DFT results

r2SCAN+rVV10 gives zb-AlN:Be,Hf with Be on 12.5% and Hf on 12.5% of cation sites (stress-free, one quasi-random Al36Be6Hf6N48 cell) an ECN(N) of 3.9 and a mean bond distance of N to its bonded neighbours of 1.901 Å.
r2SCAN+rVV10 gives AlN in the flat-layer P6_3/mmc-type hexagonal structure (planarity imposed), with Zn on 16.7% and Ti on 16.7% of cation sites (clamped to the wurtzite phase's (0001) plane at -2% biaxial strain, one quasi-random Al32Zn8Ti8N48 cell) an ECN(N) of 3.3 and a mean bond distance of N to its bonded neighbours of 1.811 Å.
r2SCAN+rVV10 gives rock-salt GaN co-doped with 8.33 at.% Li and 16.7 at.% Zr (cation basis) (stress-free, one quasi-random Ga36Zr8Li4N48 cell) an ECN(N) of 5.6 and a mean bond distance of N to its bonded neighbours of 2.131 Å.